DFT results

Q: What does r2SCAN give for CsTh2(PO4)3 [C2/c]?
A: The K_0 is 98 GPa.

Task: estimate the r2SCAN result for inverse perovskite Ba3GeO [Pnma].
Answer: K_0 40 GPa

Task: estimate the r2SCAN result for tetragonal Ru3Ta2Ca [P4/mmm].
Answer: K_0 152 GPa

Task: estimate the r2SCAN result for NaLi2La7Fe2O16 [Cm].
Answer: K_0 132 GPa

Task: estimate the r2SCAN result for orthorhombic Cr3B4 [Immm].
Answer: K_0 215 GPa

Task: estimate the r2SCAN+rVV10 result for cubic Pd2LiSb [Fm-3m].
Answer: K_0 123 GPa

Q: What does r2SCAN+rVV10 give for monoclinic AlEr5 [C2/m]?
A: The K_0 is 48 GPa.

Q: What does r2SCAN+U give for monoclinic Cu3O5B [P21/c]?
A: The K_0 is 79 GPa.

Task: estimate the r2SCAN result for orthorhombic Ti3GeO [Cmcm].
Answer: K_0 176 GPa

Task: estimate the r2SCAN+rVV10 result for monoclinic Pb4SiS6 [Cc].
Answer: K_0 28 GPa

Q: What does r2SCAN give for Al2GeO4(OH)2 [C2/c]?
A: The K_0 is 129 GPa.

Task: estimate the r2SCAN result for La2PSe [R-3m].
Answer: K_0 74 GPa

Task: estimate the r2SCAN result for tetragonal Sr4SbAsO [P4/nmm].
Answer: K_0 46 GPa

Task: estimate the r2SCAN result for hexagonal Cu2Mg [P63/mmc].
Answer: K_0 103 GPa
In experiments on Cu2Mg (Fd-3m), the bulk modulus is 87.99 GPa (298 K, adiabatic).

Task: estimate the r2SCAN result for rhombohedral BiSc3B4O12 [R3].
Answer: K_0 141 GPa

Q: What does r2SCAN give for monoclinic Ti3CO3 [P21/m]?
A: The K_0 is 167 GPa.